Computed values

Crystal, Space group, Functional, Lattice parameter along the a axis [Å], Unit cell dimension c [Å]
BaCr2Mo2O11, R-3m, PBE+U, 5.553, 28.13